{"compound": "monoclinic Ca2HfZrN4", "space_group": "#10", "method": "DFT-PBEsol", "directional harmonic mean hole mass ⟨1/mh*⟩⁻¹ [mₑ]": 0.383, "polycrystalline shear modulus in the Voigt-Reuss-Hill approximation [GPa]": 135.8, "E_VRH [GPa]": 324.6, "frequency of the highest optical mode at Γ in the computed cell [cm⁻¹]": 617.7, "Hill-averaged Poisson ratio": 0.195, "longitudinal wave velocity of the polycrystalline aggregate [km/s]": 7.401}
{"compound": "rhombohedral Cu2TeI6", "space_group": "#148", "method": "vdW-DF2", "remark": "doubtful", "directional harmonic mean hole mass ⟨1/mh*⟩⁻¹ [mₑ]": 0.607}
{"compound": "monoclinic MgCd2C3N6", "space_group": "#12", "method": "DFT-r2SCAN", "directional harmonic mean hole mass ⟨1/mh*⟩⁻¹ [mₑ]": 0.898, "polycrystalline shear modulus in the Voigt-Reuss-Hill approximation [GPa]": 27.26, "E_VRH [GPa]": 75.05, "frequency of the highest optical mode at Γ in the computed cell [cm⁻¹]": 2104, "excess enthalpy over a mechanical mixture of R-3m MgCN2 and R-3m CdCN2 [meV per atom]": 4.051, "Hill-averaged Poisson ratio": 0.377}
{"compound": "orthorhombic Rb2AgBi", "space_group": "#63", "method": "DFT-r2SCAN", "remark": "doubtful", "directional harmonic mean hole mass ⟨1/mh*⟩⁻¹ [mₑ]": 2.266}
{"compound": "orthorhombic CdBe3SeTe3", "space_group": "#38", "method": "PBEsol+D3(BJ)", "directional harmonic mean hole mass ⟨1/mh*⟩⁻¹ [mₑ]": 0.289, "polycrystalline shear modulus in the Voigt-Reuss-Hill approximation [GPa]": 30.33, "E_VRH [GPa]": 78.27, "Hill-averaged Poisson ratio": 0.290, "longitudinal wave velocity of the polycrystalline aggregate [km/s]": 4.316}
{"compound": "rhombohedral CaCd2ZnSe4", "space_group": "#160", "method": "DFT (LDA)", "directional harmonic mean hole mass ⟨1/mh*⟩⁻¹ [mₑ]": 0.420}
{"compound": "CuFe2IO6", "space_group": "R3", "method": "DFT-PBEsol", "remark": "doubtful: two programs disagree under PBEsol", "directional harmonic mean hole mass ⟨1/mh*⟩⁻¹ [mₑ]": 2.976}
{"compound": "tetragonal Sc2InGa2N5", "space_group": "#107", "method": "DFT-r2SCAN", "directional harmonic mean hole mass ⟨1/mh*⟩⁻¹ [mₑ]": 0.638}
{"compound": "Ir2SbAsSe2", "space_group": "P21", "method": "SCAN", "directional harmonic mean hole mass ⟨1/mh*⟩⁻¹ [mₑ]": 0.417}
{"compound": "tetragonal CsKNa2Te2", "space_group": "#99", "method": "DFT-PBEsol", "directional harmonic mean hole mass ⟨1/mh*⟩⁻¹ [mₑ]": 0.910, "polycrystalline shear modulus in the Voigt-Reuss-Hill approximation [GPa]": 7.94, "E_VRH [GPa]": 20.65, "stiffness matrix element C11 [GPa]": 31.50, "stiffness matrix element C12 [GPa]": 6.78}
{"compound": "AgLi2PS4", "space_group": "I-42m", "method": "DFT-r2SCAN", "directional harmonic mean hole mass ⟨1/mh*⟩⁻¹ [mₑ]": 1.054}
{"compound": "trigonal YAlAs2", "space_group": "#156", "method": "DFT-r2SCAN", "remark": "doubtful", "directional harmonic mean hole mass ⟨1/mh*⟩⁻¹ [mₑ]": 1.237}
{"compound": "InAl2SbAs2", "space_group": "P3m1", "method": "DFT-PBEsol", "remark": "doubtful: the gap is so narrow that the bands may be inverted", "directional harmonic mean hole mass ⟨1/mh*⟩⁻¹ [mₑ]": 0.111}
{"compound": "Be3Cd3Se2Te4", "space_group": "P3m1", "method": "DFT-PBEsol", "directional harmonic mean hole mass ⟨1/mh*⟩⁻¹ [mₑ]": 0.230, "polycrystalline shear modulus in the Voigt-Reuss-Hill approximation [GPa]": 17.80, "E_VRH [GPa]": 47.64, "stiffness matrix element C11 [GPa]": 66.06, "stiffness matrix element C12 [GPa]": 34.75}
{"compound": "hexagonal AuRhO2", "space_group": "#194", "method": "DFT-PBEsol", "directional harmonic mean hole mass ⟨1/mh*⟩⁻¹ [mₑ]": 3.615, "polycrystalline shear modulus in the Voigt-Reuss-Hill approximation [GPa]": 49.44, "E_VRH [GPa]": 136.6, "stiffness matrix element C11 [GPa]": 249.4, "stiffness matrix element C12 [GPa]": 127.4}
{"compound": "tetragonal magnesium germanium nitride", "space_group": "#122", "method": "DFT-r2SCAN", "directional harmonic mean hole mass ⟨1/mh*⟩⁻¹ [mₑ]": 0.590}
{"compound": "orthorhombic In5P2As3", "space_group": "#44", "method": "DFT-r2SCAN", "directional harmonic mean hole mass ⟨1/mh*⟩⁻¹ [mₑ]": 0.087}
{"compound": "rhombohedral Al4BAs5", "space_group": "#160", "method": "MN15-L", "directional harmonic mean hole mass ⟨1/mh*⟩⁻¹ [mₑ]": 0.286}
{"compound": "tetragonal Rb2AuI", "space_group": "#123", "method": "DFT-PBEsol", "directional harmonic mean hole mass ⟨1/mh*⟩⁻¹ [mₑ]": 0.380, "polycrystalline shear modulus in the Voigt-Reuss-Hill approximation [GPa]": 8.75, "E_VRH [GPa]": 21.85, "stiffness matrix element C11 [GPa]": 28.90, "stiffness matrix element C12 [GPa]": 7.60}
{"compound": "monoclinic CrGaNbVO8", "space_group": "#8", "method": "DFT-r2SCAN", "remark": "doubtful", "directional harmonic mean hole mass ⟨1/mh*⟩⁻¹ [mₑ]": 4.217}
{"compound": "CsHg2GaSe4", "space_group": "I222", "method": "DFT-r2SCAN", "directional harmonic mean hole mass ⟨1/mh*⟩⁻¹ [mₑ]": 1.523}
{"compound": "monoclinic Zn3Hg3Se2S4", "space_group": "#8", "method": "OFR2", "directional harmonic mean hole mass ⟨1/mh*⟩⁻¹ [mₑ]": 0.162}
{"compound": "tetragonal gallium orthoniobate", "space_group": "#119", "method": "TASK", "directional harmonic mean hole mass ⟨1/mh*⟩⁻¹ [mₑ]": 1.226}
{"compound": "monoclinic Pb5SeTe4", "space_group": "#12", "method": "DFT-r2SCAN", "remark": "doubtful", "directional harmonic mean hole mass ⟨1/mh*⟩⁻¹ [mₑ]": 0.135}